| compound | system | functional | remark | result |
|---|---|---|---|---|
| bare Ru(0001) | reaction RuCp2 → C10H9Ru* + H* (by C-H scission; RuCp2 = bis(cyclopentadienyl)ruthenium) at a full inhibitor layer of (dimethylamino)trimethylsilane (bound by SiMe3(NMe2) → SiC5H14N* + ½ H2; 1.9 per nm²), 1.57 nm² cell | r²SCAN+rVV10 | not checked against measurements; the inhibitors move aside, over an unknown barrier | reaction energy (from the separated reactants to the adsorbed products) -1.34 eV |
| OH-terminated amorphous Al2O3 (7.2 OH nm⁻²) | full inhibitor layer of 1-octanethiol (bound by OctSH + OH* → C8H17S* + H2O), 1.11 nm² supercell, coverage of 4.5 molecules/nm² | ωB97M-V//r²SCAN+rVV10 | r2SCAN+rVV10 missed its lab check on layers' densities and losses; one patch of a glass that a learned potential made; the full layer is unfavourable at 200 °C and 100 Pa; the slab has a lower form | mean reaction energy per molecule -0.20 eV; reaction energy of putting back the most weakly held molecule 0.13 eV |